PtCu5Zn3 (Imm2)
functional: r²SCAN
phonon-limited resistivity at 300 K: 7 μΩ cm

PrCuIn (P-62m)
functional: r²SCAN
phonon-limited resistivity at 300 K: 65 μΩ cm